DFT results

With PBEsol on r2SCAN geometries, we obtain for O on N's site (in the electrode's outer plane; nearest its centre are O at 0.0 Å, Ti at 2.1 Å and Ti at 2.2 Å) in a stack of TiN(001)/m-HfO2(010)/TiN(001) stack with 3.7 extra O atoms per nm² (remark: atoms' shifts narrowly missed their lab check; one small model of the interface) a defect-induced Ti 2p BE shift in the initial-state approximation (one atom, 2.1 Å from the defect center) of 0.13 eV, a defect-induced Ti 2p BE shift without final-state effects (mean of 4 atoms 2.2 Å from the defect center) of 0.06 eV, a defect-induced initial-state N 1s binding-energy shift averaged over 2 atoms 2.9 Å from the defect center (lower-valued of 2 site types at that distance) of -0.04 eV, a defect-induced N 1s BE shift without final-state effects (mean of 4 atoms 2.9 Å from the defect center, higher signed value of the 2 site types there) of 0.01 eV, a defect-induced O 1s BE shift without final-state effects (mean of 2 atoms 2.9 Å from the defect center) of 0.04 eV and a defect-induced N 1s BE shift in the initial-state approximation (one atom, 3.0 Å from the defect center) of 0.01 eV.